DFT results

Se$_4$S [P3$_2$21, #154] / DFT-r2SCAN / bulk modulus 13 GPa
Mg$_2$RhSn [P6$_3$/mmc, #194] / DFT-r2SCAN / bulk modulus 90 GPa
Rh$_3$Cu [P4/nmm, #129] / DFT-r2SCAN / bulk modulus 243 GPa
monoclinic MnSb$_2$S$_4$ / r²SCAN+rVV10 / bulk modulus 29 GPa
PbTcO$_3$ [C2/c, #15] / DFT-r2SCAN / bulk modulus 140 GPa
Ca$_2$Y$_2$HfSi$_3$O$_{13}$ [P$\bar{1}$, #2] / r²SCAN+rVV10 / bulk modulus 134 GPa
K$_2$NbF$_7$ [P2$_1$/c, #14] / DFT-r2SCAN / bulk modulus 28 GPa
ZnCo$_2$N$_2$ [C2/m, #12] / DFT-r2SCAN / bulk modulus 108 GPa
Er$_4$RuOs [C2/c, #15] / DFT-r2SCAN / bulk modulus 75 GPa
Dy15H4O15F11 [Cm] / DFT-r2SCAN / bulk modulus 148 GPa
NaGaGeSe$_4$ [I$\bar{4}$, #82] / r²SCAN+rVV10 / bulk modulus 26 GPa
Al4Ge3SiTe4 [R-3m] / r²SCAN+rVV10 / bulk modulus 31 GPa